Simulation summary

With r2SCAN ΔSCF on r2SCAN+rVV10 geometries, we obtain for an I atom (bonded to Si) of intact adsorbed SiH2I2 on (0001)-oriented β-Si3N4 with surface concentrations of 6.0 × 10¹⁴ NH2/cm² and 6.0 × 10¹⁴ NH/cm² (0.67 nm⁻² coverage) (remark: its lab check passed, but had no case like this) a core-level I 3d5/2 binding energy (from the vacuum level of the adsorbate-free surface, calibrated to one measured line) of 623.92 eV.